tetragonal lithia (001) (P4₂/mnm, #136), 9.2 Å film by r2SCAN meta-GGA → electron affinity 1.4 eV